Computed values

## B1 PbS, +3% biaxial strain parallel to (111), zero out-of-plane strain
DFT (PBEsol) results
energy relative to the unstrained cell: 17.68 meV/atom
mean in-plane stress, positive in tension: 3.525 GPa